According to PBE+D3(BJ), cadmium chloride (CdCl2) [R-3m, #166] ((0001) in-plane biaxial strain of +2.4%, no out-of-plane cell relaxation) has a strain-induced change in total energy of 5.159 meV/atom and a mean in-plane stress σ∥ (positive = tensile) of 1.680 GPa. At the rSCAN level, lead molybdenum tungsten oxide (Pb2MoWO8) [I-4, #82] shows a computed electronic band gap of 2.90 eV. At the PBEsol level, zinc-blende CdSe shows a hole effective mass mh* harmonically averaged over directions of 0.124 m_e, a Voigt–Reuss–Hill shear modulus of 15.36 GPa, a Hill-averaged Young's modulus of 41.94 GPa, an elastic stiffness constant C11 of 63.72 GPa and an elastic stiffness constant C12 of 46.28 GPa. In the lab, CdSe (F-43m) shows a Young's modulus of 53 GPa (film, on GaSb (211)B substrate, nanoindentation). In the lab, CdSe (P63mc) shows a hole mass of 0.6 m_e (density-of-states) and a shear modulus of 15.3 GPa. According to PBEsol, tantalum phosphide (TaP) [I4_1md, #109] (under an applied pressure of 8 GPa) has a Voigt–Reuss–Hill shear modulus of 129.6 GPa, a Hill-averaged Young's modulus of 331.9 GPa, an elastic stiffness constant C11 of 413.3 GPa, an elastic stiffness constant C12 of 216.8 GPa, an elastic stiffness constant C13 of 175.2 GPa and an elastic stiffness constant C33 of 333.2 GPa. According to HSE06, rhombohedral TiBaO3 (-1.5% [0001] uniaxial strain) has a computed electronic band gap of 3.62 eV. Experiment gives unstrained TiBaO3 (P4mm) a band gap of 3.23 eV. At the PBEsol level, 3C-SiC [F-43m] (+1.5% biaxial strain in the (110) plane) shows a ρ_calc of 3.141 g/cm^3, a ⟨dNN⟩ of 1.895 angstrom, a shortest center-to-vertex distance in the C coordination polyhedron of 1.895 angstrom, a maximum distance from C to its first-shell neighbors of 1.910 angstrom and an out-of-plane strain ε⊥ for the (110) orientation of -0.426 %. In the lab, unstrained SiC (β, zincblende, F-43m) shows a density of 3.217 g/cm³ (x-ray). At the LDA level, barium lead selenide (Ba3PbSe4) [Pm-3m, #221] shows a Voigt–Reuss–Hill shear modulus of 23.66 GPa, a Hill-averaged Young's modulus of 60.69 GPa, a highest Gamma-point phonon wavenumber of the calculated cell of 141.3 cm⁻¹, a Poisson's ratio (Voigt–Reuss–Hill average) of 0.283, a vL (polycrystal) of 3.626 km s⁻¹ and a shear sound speed (polycrystalline) of 1.996 km s⁻¹. At the PET-OMat-S (machine-learned potential) level, titanium molybdenum vanadium carbide (TiMoVC2) [R3m, #160] shows a minimum optical phonon frequency ω_min at the Γ point (imaginary modes negative) of 143.6 cm⁻¹.